LAK run on Nb4AsP3 (Pmm2) finished: calculated band gap = 0.00 eV
LDA (VWN) run on W5GeSi4 (P4/mmm) finished: calculated band gap = 0.00 eV
HISS+SOC run on BeCd4S5 (I-4), at 1 GPa finished: calculated band gap = 3.10 eV
B1WC run on InBiS (C2/m) finished: calculated band gap = 1.18 eV
PBE0-1/3 run on GeClI (Pnma) finished: calculated band gap = 4.39 eV
HSE06 run on B2NP (P3m1), +2% biaxial strain in the (10-10) plane finished: calculated band gap = 1.03 eV
r²SCANh run on AlBN2 (Pmc21), -1% biaxial strain in the (001) plane finished: calculated band gap = 5.61 eV
DD-RSH-CAM run on ScAlCO (P63mc), +0.8% uniaxial strain along [1-100] finished: calculated band gap = 2.42 eV